Calculations on an In atom (neighbours O at 2.06, 2.06 and 2.11 Å; H at 2.32 Å; nearest metal Ga at 2.72 Å; 2.11 Å from the defect) with the most spin in its sphere at an O vacancy holding one H (charge 0; as H on metal; the missing O was bonded to 2 In and 1 Ga; nearest metals In at 2.0 Å, In at 2.1 Å, Ga at 2.2 Å, Ga at 3.4 Å and In at 3.5 Å) in amorphous InGaZnO4 quenched at 270 K/ps with r²SCAN (remark: a learned potential made the glass; the structure isn't a minimum in HSE06; this form is never the stable one in HSE06) yield a Ns↑ − Ns↓ in the atom's PAW sphere of 0.092 electrons, an α minus β p-electron population in the atom's PAW sphere of 0.080 electrons and a local d spin magnetization in the PAW sphere of 0.006 electrons.